Computed values

We ran transition-state theory on r2SCAN+rVV10 on the reaction O-H* + IiPr → O* and (IiPr·H)* (IiPr = 1,3-diisopropylimidazol-2-ylidene) on amorphous Al2O3 with 7.2 OH per nm² (2.22 nm² cell, gas at 10 Pa) (remark: this method missed its lab check on sticking probabilities; no saddle was found; one patch of a glass that a learned potential made; the path is probably at a poor site; the product can fall back, so it assumes a further step that takes 1 s; the slab has a lower form) and found that its lg(r_net / s⁻¹) per site, competing pathways excluded, T = 150 °C is -2.0, its lg(r_net / s⁻¹) per site, competing pathways excluded, T = 250 °C is -1.5, its lg(r_net / s⁻¹) per site, competing pathways excluded, T = 350 °C is -1.3 and its lg(r_net / s⁻¹) per site, competing pathways excluded, T = 450 °C is -2.3. When the reaction O-H* + Hf(MeCp)2Me(OMe) → O-Hf(MeCp)2Me* + MeOH (Hf(MeCp)2Me(OMe) = methoxo(methyl)bis(methylcyclopentadienyl)hafnium) at a full inhibitor layer of bis(dimethylamino)dimethylsilane (bound by SiMe2(NMe2)2 + H* → SiC4H12N* + C2H7N; 1.7 per nm²), less one molecule per cell, on a-HfO2 (6.7 OH/nm²) (supercell area 1.19 nm², p_gas = 10 Pa) is calculated with transition-state theory on HSE06-D3(BJ)//r2SCAN+rVV10 (remark: not checked against measurements; a spectator ligand has slipped on or left its metal; one patch of a glass that a learned potential made; with estimated vibrations), the lg(r_net / s⁻¹) per site, competing pathways excluded, T = 150 °C is -3.0, the lg(r_net / s⁻¹) per site, competing pathways excluded, T = 250 °C is -0.7 and the lg(r_net / s⁻¹) per site, competing pathways excluded, T = 350 °C is -1.0. When the reaction OctPO3H2 → C8H18O3P* + H* (by O-H scission; OctPO3H2 = octylphosphonic acid) on bare Ru(0001) (1.57 nm² cell, gas at 10 Pa) is calculated with transition-state theory on r2SCAN+rVV10 (remark: this method missed its lab check on sticking probabilities; crowded by its periodic images), the lg(r_net / s⁻¹) per site, competing pathways excluded, T = 150 °C is 4.3, the lg(r_net / s⁻¹) per site, competing pathways excluded, T = 250 °C is 4.2, the lg(r_net / s⁻¹) per site, competing pathways excluded, T = 350 °C is 4.2 and the lg(r_net / s⁻¹) per site, competing pathways excluded, T = 450 °C is 4.1. We ran transition-state theory on HSE06-D3(BJ)//r2SCAN+rVV10 on the reaction [C5H15N2Si]* + Ru(tmm)(CO)3 → [C5H15N2Si]Ru(tmm)(CO)2* + CO (Ru(tmm)(CO)3 = tricarbonyl(trimethylenemethane)ruthenium) at a full inhibitor layer of tris(dimethylamino)(methyl)silane (bound by SiMe(NMe2)3 + H* → SiC5H15N2* + C2H7N; 1.4 per nm²) on a-SiO2 (4.1 OH/nm²) (supercell area 1.45 nm², p_gas = 10 Pa) (remark: not checked against measurements; an unconfirmed saddle; one patch of a glass that a learned potential made; the slab has a lower form; with estimated vibrations) and found that its lg(r_net / s⁻¹) per site, competing pathways excluded, T = 150 °C is -19.7, its lg(r_net / s⁻¹) per site, competing pathways excluded, T = 250 °C is -16.3 and its lg(r_net / s⁻¹) per site, competing pathways excluded, T = 350 °C is -13.9. We ran transition-state theory on r2SCAN+rVV10 on the reaction Zr(NMe2)4 → C8H23N4Zr* + H* (by C-H scission; Zr(NMe2)4 = tetrakis(dimethylamido)zirconium) at a full inhibitor layer of acetic acid (bound by AcOH → C2H3O2* + ½ H2; 6.7 per nm²) on Cu (111), bare (supercell area 1.48 nm², p_gas = 10 Pa) (remark: not checked against measurements; an unconfirmed saddle; assumes that the H is carried off; the inhibitors move aside, over an unknown barrier; with estimated vibrations) and found that its lg(r_net / s⁻¹) per site, competing pathways excluded, T = 150 °C is -8.5, its lg(r_net / s⁻¹) per site, competing pathways excluded, T = 250 °C is -7.7 and its lg(r_net / s⁻¹) per site, competing pathways excluded, T = 350 °C is -7.2. We ran transition-state theory on r2SCAN+rVV10 on the reaction N-H* + MoO2Cl2 → N-MoO2Cl* + HCl at a full inhibitor layer of benzotriazole (bound by benzotriazole + NH2* → C6H4N3* + NH3; 3.4 per nm²) on amorphous Si3N4 with 4.3 NH2 and 4.3 NH per nm² (1.16 nm² cell, gas at 10 Pa) (remark: not checked against measurements; a higher saddle may lie on the way; an unconfirmed saddle; its edge-sharing tetrahedra may be unusually reactive; one patch of a glass that a learned potential made; other bonds change too; the by-product is still bonded; the slab has a lower form; with estimated vibrations) and found that its lg(r_net / s⁻¹) per site, competing pathways excluded, T = 250 °C is -9.6, its lg(r_net / s⁻¹) per site, competing pathways excluded, T = 400 °C is -7.6 and its lg(r_net / s⁻¹) per site, competing pathways excluded, T = 550 °C is -6.3. We ran transition-state theory on optB88-vdW//r2SCAN+rVV10 on the reaction Hf(NMe2)4 → C8H23HfN4* + H* (by C-H scission; Hf(NMe2)4 = tetrakis(dimethylamido)hafnium) at a full inhibitor layer of CF3COOH (bound by CF3COOH → C2OF3* + O* + ½ H2; 3.4 per nm²), less one molecule per cell, on bare W(110) (1.48 nm² cell, gas at 10 Pa) (remark: not checked against measurements; a product has no bond to the surface, and might desorb; assumes that the H is carried off; the adsorbed precursor is ionized, so this holds only at about one per cell; with estimated vibrations) and found that its lg(r_net / s⁻¹) per site, competing pathways excluded, T = 150 °C is 4.1, its lg(r_net / s⁻¹) per site, competing pathways excluded, T = 250 °C is 4.1 and its lg(r_net / s⁻¹) per site, competing pathways excluded, T = 350 °C is 4.0. We ran transition-state theory on ωB97M-V//r2SCAN+rVV10 on the reaction O-H* + Mo(cht)(CO)3 → O-Mo(CO)3(cht·H)* (Mo(cht)(CO)3 = tricarbonyl(cycloheptatriene)molybdenum) on a-Ta2O5 (4.7 OH/nm²) (supercell area 1.27 nm², p_gas = 10 Pa) (remark: r2SCAN+rVV10 missed its lab check on sticking probabilities; one patch of a glass that a learned potential made; the product can fall back, so it assumes a further step that takes 1 s; the saddle may be that of another motion; the slab has a lower form; with estimated vibrations) and found that its lg(r_net / s⁻¹) per site, competing pathways excluded, T = 150 °C is -6.5, its lg(r_net / s⁻¹) per site, competing pathways excluded, T = 250 °C is -6.2, its lg(r_net / s⁻¹) per site, competing pathways excluded, T = 350 °C is -7.7 and its lg(r_net / s⁻¹) per site, competing pathways excluded, T = 450 °C is -8.7. When the reaction Mo(NMe2)4 → C8H23MoN4* + H* (by C-H scission, on the surface's metal atoms; Mo(NMe2)4 = tetrakis(dimethylamido)molybdenum) at a full inhibitor layer of butanethiol (bound by BuSH → C4H9S* + ½ H2; 5.6 per nm²) on clean (100)-oriented TiN surface (supercell area 1.78 nm², p_gas = 10 Pa) is calculated with transition-state theory on r2SCAN+rVV10 (remark: not checked against measurements; from a constrained structure, not a true saddle; its electronic state is in doubt; the final products' energy is unknown; the reference layer relaxed to a lower form; with estimated vibrations), the lg(r_net / s⁻¹) per site, competing pathways excluded, T = 150 °C is -73.6, the lg(r_net / s⁻¹) per site, competing pathways excluded, T = 250 °C is -60.8 and the lg(r_net / s⁻¹) per site, competing pathways excluded, T = 350 °C is -52.1. When the reaction Ru(EtCp)2 → Ru(EtCp)* + EtCp* (Ru(EtCp)2 = bis(ethylcyclopentadienyl)ruthenium) at a full inhibitor layer of butanethiol (bound by BuSH → C4H9S* + ½ H2; 6.1 per nm²) on bare Co(0001) (1.47 nm² cell, gas at 10 Pa) is calculated with transition-state theory on rev-vdW-DF2//r2SCAN+rVV10 (remark: not checked against measurements; a surface atom is drawn up, over an unknown barrier; from a constrained structure, not a true saddle; the final products' energy is unknown; the top may be a constrained point on the way into the layer; with estimated vibrations), the lg(r_net / s⁻¹) per site, competing pathways excluded, T = 150 °C is -54.1, the lg(r_net / s⁻¹) per site, competing pathways excluded, T = 250 °C is -44.0 and the lg(r_net / s⁻¹) per site, competing pathways excluded, T = 350 °C is -37.1. We ran transition-state theory on rev-vdW-DF2//r2SCAN+rVV10 on the reaction Ru(EtCp)2 → C14H17Ru* + H* (by C-H scission; Ru(EtCp)2 = bis(ethylcyclopentadienyl)ruthenium) at a full inhibitor layer of ethanol (bound by EtOH → C2H5O* + ½ H2; 5.9 per nm²), less one molecule per cell, on bare Mo(110) (1.54 nm² cell, gas at 10 Pa) (remark: not checked against measurements; assumes that the H is carried off; the reference layer relaxed to a lower form; with estimated vibrations) and found that its lg(r_net / s⁻¹) per site, competing pathways excluded, T = 150 °C is -5.9, its lg(r_net / s⁻¹) per site, competing pathways excluded, T = 250 °C is -5.1 and its lg(r_net / s⁻¹) per site, competing pathways excluded, T = 350 °C is -4.5. When the reaction N-H* + Ru(PhEt)(Et-chd) → N-Ru(PhEt)(Et-chd·H)* (Ru(PhEt)(Et-chd) = (1-ethyl-1,4-cyclohexadiene)(ethylbenzene)ruthenium) on AlN(0001) with θ(NH2) = 0.75 and θ(NH3) = 0.25 per top-layer Al atom (supercell area 1.00 nm², p_gas = 10 Pa) is calculated with transition-state theory on r2SCAN+rVV10 (remark: this method missed its lab check on sticking probabilities; a lower path may exist; crowded by its periodic images; includes a surface proton's move; the polar slab has an unscreened field; the product can fall back, so it assumes a further step that takes 1 s; with estimated vibrations), the lg(r_net / s⁻¹) per site, competing pathways excluded, T = 150 °C is -37.3, the lg(r_net / s⁻¹) per site, competing pathways excluded, T = 250 °C is -33.4, the lg(r_net / s⁻¹) per site, competing pathways excluded, T = 350 °C is -30.8 and the lg(r_net / s⁻¹) per site, competing pathways excluded, T = 450 °C is -28.8.